With PBE+D4, we obtain for the (010) facet of barium phosphide Ba3P4 [Fdd2] (4.6 Å thin film) an electron affinity of 1.65 eV.
With HSE06, we obtain for GeN4Si2(100) surface [P2_1/m] (13.5 Å thin film) an electron affinity of 5.39 eV.
With LDA, we obtain for a free-standing 2D crystal of Hf3S3SeTe2 [P31m] (1-layer) (remark: doubtful) an electron affinity of 5.00 eV.
With PBE, we obtain for AlBN2(11-20) surface [R3m] (7.2 Å thin film) an electron affinity of 3.03 eV.